| Compound | Symmetry | Functional | Remark | Heat of formation [eV/atom] |
|---|---|---|---|---|
| Y$_2$SiS | I4$_1$/amd, No. 141 | MACE-MPA-0 (machine-learned potential) | - | -1.43 |
| K$_4$H$_2$ClBr | P2/m, No. 10 | r2SCAN | - | -1.20 |
| BiP$_3$O$_4$F$_4$ | P1, No. 1 | LDA | doubtful: it includes the strain energy of another functional's geometry | -1.98 |
| ZrRhPdAg | Pmmm | PBEsol | - | -0.59 |